Relaxed structures from a DFT study of these cases, among others:
- the reaction Al(NMe2)* + F* + HNMe2(g) → Al(NMe2)2* + HF(g) at a top Al atom (originally bonded to 3 F and 3 O) on fluorinated α-Al2O3(0001), with 10.2 F per nm²
- the reaction Al(NMe2)2* + F* → Al vacancy + AlF(NMe2)2(g) at a top Al atom (originally bonded to 3 F and 3 O) on fluorinated α-Al2O3(0001), with 10.2 F per nm²
- the reaction Al* + 3 F* → Al vacancy + AlF3(g) at a top Al atom (originally bonded to 3 F and 3 O) on fluorinated α-Al2O3(0001), with 10.2 F per nm²
- the reaction Al* + 3 F* + 2 HNMe2(g) → Al vacancy + AlF(NMe2)2(g) + 2 HF(g) at a top Al atom (originally bonded to 3 F and 3 O) on fluorinated α-Al2O3(0001), with 10.2 F per nm²
- gaseous AlF(NMe2)2
- the reaction Al(NMe2)* + F* + Ga(NMe2)3(g) → Al(NMe2)2* + GaF(NMe2)2(g) at a top Al atom (originally bonded to 3 F and 3 O) on fluorinated α-Al2O3(0001), with 10.2 F per nm²
- the reaction Al* + 3 F* + 2 Ga(NMe2)3(g) → Al vacancy + AlF(NMe2)2(g) + 2 GaF(NMe2)2(g) at a top Al atom (originally bonded to 3 F and 3 O) on fluorinated α-Al2O3(0001), with 10.2 F per nm²
- a top Al atom (originally bonded to 3 F and 3 O) carrying 1 NMe2 (the surface has 1 F fewer) on fluorinated α-Al2O3(0001), with 10.2 F per nm²

They can include metastable forms and reference structures, such as a clean host or a free molecule. Learned potentials proposed many of the starting structures, and made any amorphous part.

A slab (Al56C4F26H12N2O70), relaxed in r2SCAN+rVV10 with the first 42 atoms held:
170
Lattice="12.5758 0 0 -6.2879 10.891 0 0 0 30" pbc="T T F"
F 8.126 1.446 6.001
F 3.639 3.002 6.001
F -0.848 4.56 6
F 7.23 6.113 6.001
F 2.74 7.672 6
F -1.755 9.225 6
F 6.331 10.783 6
Al 0.031 0.167 7.603
Al 8.114 1.724 7.604
Al 3.624 3.28 7.603
Al -0.867 4.836 7.604
Al 7.217 6.391 7.604
Al 2.726 7.947 7.604
Al -1.766 9.503 7.603
F 8.436 0.029 8.319
F 3.944 1.584 8.319
F -0.547 3.14 8.318
F 7.538 4.697 8.318
F 3.046 6.253 8.318
F -1.445 7.808 8.318
F 6.639 9.364 8.318
O 11.106 0.622 8.385
O 1.325 1.072 8.357
O 6.614 2.178 8.385
O 9.409 2.628 8.357
O 2.123 3.734 8.385
O 4.918 4.184 8.357
O -2.368 5.29 8.385
O 0.427 5.74 8.357
O 5.716 6.846 8.385
O -4.065 7.295 8.357
O 1.225 8.402 8.385
O 4.02 8.852 8.357
O -3.267 9.957 8.384
O -0.472 10.407 8.357
Al 5.508 1.033 9.221
Al 1.017 2.589 9.221
Al 9.102 4.145 9.221
Al 4.61 5.701 9.221
Al 0.118 7.257 9.221
Al -4.372 8.813 9.221
Al 3.712 10.369 9.221
Al 2.67 0.474 9.545
Al 10.747 2.027 9.536
Al 1.767 5.135 9.544
Al -2.729 6.694 9.539
Al 5.364 8.249 9.534
Al 0.866 9.809 9.543
Al 6.25 3.58 9.552
O 4.3 0.114 10.477
O 6.814 0.522 10.496
O 9.609 0.904 10.467
O -0.203 1.674 10.46
O 2.325 2.089 10.491
O 5.121 2.453 10.492
O 7.876 3.223 10.465
O 10.411 3.639 10.483
O 0.624 4.014 10.478
O 3.385 4.777 10.468
O 5.915 5.197 10.479
O 8.714 5.568 10.472
O -1.102 6.333 10.472
O 1.421 6.749 10.491
O 4.224 7.124 10.46
O 6.992 7.889 10.451
O -3.057 8.305 10.479
O -0.268 8.684 10.478
O 2.494 9.441 10.465
O 5.016 9.86 10.472
O -4.751 10.243 10.462
Al 0.02 0.011 11.284
Al 8.086 1.568 11.301
Al 3.605 3.122 11.327
Al -0.895 4.679 11.295
Al 7.194 6.24 11.3
Al 2.72 7.783 11.283
Al -1.785 9.352 11.292
Al 0.892 2.595 11.812
Al 8.936 4.171 11.819
Al 4.493 5.686 11.811
Al -0.01 7.245 11.819
Al -4.477 8.812 11.81
Al 3.598 10.357 11.793
Al 5.365 1.05 11.876
O 8.391 0.142 12.645
O 11.189 0.49 12.592
O 9.187 2.528 12.617
O 4.691 4.052 12.634
O -2.311 5.155 12.649
O 2.98 6.367 12.642
O 5.773 6.737 12.611
O 8.307 7.161 12.625
O 1.283 8.291 12.627
O 3.8 8.705 12.642
O 6.569 9.466 12.578
O -3.17 9.847 12.605
O 1.083 0.976 12.65
O 3.839 1.666 12.708
O 6.693 2.047 12.684
O -0.634 3.225 12.692
O 2.171 3.614 12.654
O 7.432 4.801 12.653
O 0.208 5.581 12.655
O -1.501 7.908 12.667
O -0.667 10.284 12.714
Al 10.746 2.053 13.457
Al 5.468 8.338 13.529
Al 0.97 9.9 13.52
Al 1.859 5.235 13.554
Al -2.675 6.793 13.615
Al 2.635 0.529 13.664
Al 6.295 3.664 13.677
Al 8.063 1.627 13.926
Al 3.549 3.1 13.935
Al -1.023 4.662 13.893
Al 7.105 6.236 13.892
Al 2.606 7.78 13.881
Al -1.885 9.335 13.876
Al 6.281 10.833 13.887
F 7.016 0.395 14.717
F 8.706 5.696 14.671
O 1.481 6.651 14.719
O 6.791 7.769 14.721
O -2.981 8.226 14.748
O 5.088 9.727 14.666
O -4.784 10.429 14.742
F -2.23 10.826 14.74
O 9.641 1.129 14.765
O -0.473 1.48 14.816
O 2.398 2.021 14.831
F 5.087 2.745 14.754
O 7.708 3.123 14.814
F 0.567 4.129 14.827
O 3.164 4.652 14.763
O 5.985 5.147 14.762
O -1.298 6.177 14.78
F 4.139 7.242 14.824
F -0.328 8.833 14.838
O 2.269 9.299 14.774
O 10.534 3.5 14.898
Al 3.588 10.308 15.292
Al -4.526 8.808 15.42
Al 0.868 2.465 15.452
Al 4.467 5.552 15.501
Al -0.016 7.128 15.476
Al 8.933 3.994 15.728
Al 10.819 1.844 16.184
N 10.327 0.055 17.016
F 9.503 2.705 16.966
H -0.867 4.594 16.995
F 8.675 5.025 17.001
N -0.089 2.608 17.086
F 4.353 5.783 17.125
F 0.035 7.293 17.11
F -4.585 8.926 17.076
H 5.926 9.959 17.187
H 8.287 0.652 17.29
H 0.86 0.785 17.695
C -0.318 3.952 17.681
C 4.986 10.05 17.725
C 9.087 0.157 17.842
H 4.562 9.044 17.821
H 0.627 4.438 17.936
C 0.568 1.751 18.113
H 2.462 10.045 18.118
H 1.466 2.246 18.492
H -0.916 3.856 18.59
H 5.187 10.418 18.733
H 9.27 0.726 18.756
H -0.103 1.577 18.956

A slab (Al56C4F26H12N2O70), relaxed in r2SCAN+rVV10 with the first 42 atoms held:
170
Lattice="12.5758 0 0 -6.2879 10.891 0 0 0 30" pbc="T T F"
F 8.126 1.446 6.001
F 3.639 3.002 6.001
F -0.848 4.56 6
F 7.23 6.113 6.001
F 2.74 7.672 6
F -1.755 9.225 6
F 6.331 10.783 6
Al 0.031 0.167 7.603
Al 8.114 1.724 7.604
Al 3.624 3.28 7.603
Al -0.867 4.836 7.604
Al 7.217 6.391 7.604
Al 2.726 7.947 7.604
Al -1.766 9.503 7.603
F 8.436 0.029 8.319
F 3.944 1.584 8.319
F -0.547 3.14 8.318
F 7.538 4.697 8.318
F 3.046 6.253 8.318
F -1.445 7.808 8.318
F 6.639 9.364 8.318
O 11.106 0.622 8.385
O 1.325 1.072 8.357
O 6.614 2.178 8.385
O 9.409 2.628 8.357
O 2.123 3.734 8.385
O 4.918 4.184 8.357
O -2.368 5.29 8.385
O 0.427 5.74 8.357
O 5.716 6.846 8.385
O -4.065 7.295 8.357
O 1.225 8.402 8.385
O 4.02 8.852 8.357
O -3.267 9.957 8.384
O -0.472 10.407 8.357
Al 5.508 1.033 9.221
Al 1.017 2.589 9.221
Al 9.102 4.145 9.221
Al 4.61 5.701 9.221
Al 0.118 7.257 9.221
Al -4.372 8.813 9.221
Al 3.712 10.369 9.221
Al 2.671 0.474 9.543
Al 10.747 2.029 9.535
Al 6.251 3.581 9.55
Al 1.765 5.134 9.547
Al -2.729 6.694 9.541
Al 5.364 8.248 9.533
Al 0.865 9.808 9.542
O 6.992 7.891 10.449
O 4.301 0.112 10.475
O 6.816 0.519 10.491
O 9.608 0.903 10.465
O -0.206 1.675 10.462
O 2.323 2.089 10.488
O 5.12 2.452 10.485
O 7.877 3.225 10.461
O 10.411 3.64 10.487
O 0.62 4.015 10.484
O 3.383 4.779 10.467
O 5.915 5.198 10.477
O 8.716 5.568 10.472
O -1.101 6.333 10.479
O 1.42 6.749 10.498
O 4.224 7.125 10.461
O -3.055 8.305 10.477
O -0.264 8.683 10.482
O 2.494 9.438 10.468
O 5.016 9.858 10.47
O -4.749 10.244 10.46
Al 0.021 0.009 11.279
Al 8.083 1.57 11.29
Al 3.605 3.121 11.32
Al -0.899 4.683 11.312
Al 7.195 6.241 11.302
Al 2.722 7.779 11.292
Al -1.783 9.35 11.293
Al 0.888 2.6 11.813
Al 8.938 4.176 11.821
Al 4.494 5.69 11.811
Al -0.008 7.244 11.828
Al -4.475 8.811 11.809
Al 3.594 10.349 11.787
Al 5.364 1.047 11.868
O 8.393 0.143 12.644
O 11.185 0.478 12.583
O 1.081 0.978 12.645
O 9.191 2.53 12.615
O 4.688 4.052 12.624
O 7.43 4.804 12.646
O 2.983 6.372 12.647
O 5.775 6.739 12.609
O 8.309 7.165 12.62
O 1.289 8.296 12.646
O 6.571 9.468 12.576
O -3.168 9.847 12.603
O 3.841 1.666 12.693
O 6.693 2.046 12.662
O -0.646 3.23 12.708
O 2.166 3.616 12.654
O -2.309 5.15 12.662
O 0.209 5.581 12.671
O -1.499 7.908 12.673
O 3.803 8.706 12.65
O -0.664 10.282 12.711
Al 10.748 2.031 13.432
Al 5.477 8.337 13.528
Al 0.973 9.904 13.524
Al 1.86 5.241 13.557
Al -2.68 6.794 13.625
Al 2.644 0.525 13.651
Al 6.286 3.669 13.659
Al 8.055 1.632 13.904
Al 3.549 3.103 13.923
Al -1.038 4.657 13.931
Al 7.111 6.236 13.898
Al 2.619 7.791 13.901
Al -1.882 9.334 13.878
Al 6.284 10.838 13.882
F 7.005 0.399 14.702
F 5.084 2.743 14.741
O 5.976 5.147 14.746
F 8.715 5.711 14.656
O 1.489 6.659 14.731
O 6.795 7.773 14.717
O 5.1 9.726 14.67
O -4.785 10.442 14.739
F -2.223 10.827 14.734
O 9.627 1.154 14.763
O -0.503 1.508 14.774
O 2.42 2.008 14.811
O 7.678 3.117 14.785
O 3.16 4.649 14.756
O -1.295 6.188 14.787
F 4.141 7.237 14.841
O -2.984 8.236 14.751
F -0.316 8.838 14.846
O 2.302 9.327 14.801
F 0.554 4.101 14.864
O 10.51 3.54 15
Al 3.627 10.352 15.284
Al 0.885 2.408 15.424
Al -4.533 8.819 15.429
Al 4.467 5.539 15.504
Al -0.012 7.13 15.484
Al 8.817 3.971 15.81
Al 10.792 2.002 16.161
H 7.923 1.145 16.723
F 10.54 0.188 16.784
F 8.272 5.093 16.921
N 0.018 2.438 17.09
F 4.349 5.702 17.134
F 0.02 7.256 17.122
F -4.586 8.944 17.08
N 9.346 2.665 17.205
H 0.462 0.345 17.315
H -0.161 4.547 17.371
C 8.254 1.737 17.572
C 0.475 1.266 17.901
H 7.391 2.308 17.927
C 0.281 3.68 17.863
H 1.358 3.854 17.959
H -2.205 4.232 18.223
H 1.497 1.426 18.253
H 8.574 1.061 18.37
C 9.728 3.383 18.444
H -0.172 1.13 18.77
H -0.135 3.606 18.867
H 8.837 3.783 18.928
H 10.238 2.708 19.14
